Computed values

Task: estimate the DFT-HSE06 result for (SeBrF₅)(SeF₆)₁₁ (P1, triclinic).
Answer: computed band gap 3.4 eV